Calculations on triclinic C6H12N2O8 [P-1] with HSE06+D3 (remark: doubtful) yield an electron band mass of 5.40 mₑ. With mBJ, we obtain for C7H7ClO4 [P-1] (at 0.5 GPa) (remark: doubtful) a hole eff. mass (directional harmonic avg.) of 4.325 mₑ. Calculations on tetragonal Ga2N5Sc3 [I-4m2] (ε_biax = -1.2% in the (001) plane) with mBJ yield an electron band mass of 1.18 mₑ. With DFT-HSE06, we obtain for rhombohedral Ag3Pt5 [R-3m] a computed bandgap of 0.00 eV. Calculations on tetragonal CoFe3Ni4 [P4/mmm] with PET-OMat-S (machine-learned potential) yield a shear modulus (VRH average) of 86.24 GPa, a Young's modulus (Voigt–Reuss–Hill average) of 222.2 GPa, an elastic stiffness c11 of 338.3 GPa, an elastic stiffness c12 of 34.92 GPa, an elastic stiffness c13 of 138.7 GPa and an elastic stiffness c33 of 279.3 GPa. Calculations on hexagonal CrO2Sn [P63/mmc] (parallel (FM) spin order) with MS0 yield a largest single-site spin moment (m_max) of 2.865 μB. Calculations on rhombohedral CdHgSe2 [R3m] with PET-OMat-S+D3(BJ) (machine-learned potential) yield a mean atomic volume of 29.1 Å^3/atom. Calculations on MgLa3N [Pmmm] with DFT-PBEsol (remark: without LO-TO splitting) yield an ω_max(Γ) of 331 cm⁻¹. Calculations on trigonal O6ReSrTe [P312] with DFT-PBEsol yield an electronic density of states near the Fermi level (within about 0.2 eV) of 0.429 states/eV per atom, a spin polarization P close to the Fermi level of 95.32 % and a largest single-site spin moment (m_max) of 0.570 μB. With DFT (LDA), we obtain for Mn2Rh3Ge [P63/mmc] (remark: not the ground state; doubtful: it includes the strain energy of another functional's geometry) a formation energy from the elements of 0.15 eV/atom. With SCAN, we obtain for tetragonal Au3Mg4Ru [P4/mmm] a computed bandgap of 0.00 eV. Calculations on triclinic C7H5Br2NO2 [P-1] with RS-DDH yield a computed bandgap of 4.89 eV. With rVV10, we obtain for C30H36Br2N2O4 [P-1] (remark: doubtful) an electron band mass of 3.77 mₑ. With DFT-r2SCAN, we obtain for orthorhombic Ge2NbSi4W2 [Fmm2] a Debye characteristic temperature from elastic data of 568.6 K. With MS-B86bl, we obtain for GeIrF6 [P-3] (remark: doubtful: it includes the strain energy of another functional's geometry) a formation energy from the elements of -1.48 eV/atom. With DFT-PBEsol, we obtain for Pt4Ni3Ga [I4/mmm] a computed bandgap of 0.00 eV.